Simulation summary

We ran MACE-MPA-0 (machine-learned potential) on NiCu6Al7 (P2/m) (remark: doubtful: it relaxed to a cell whose proportions differ from the given one's by over 8%) and found that its ΔH_f is -0.2 eV atom⁻¹.